Calculated properties

Within r²SCAN, a (100)-oriented surface of barium sulfate (Pnma, orthorhombic) (13.3 Å film) (remark: doubtful) is found to have a computed smallest direct gap of 5.051 eV.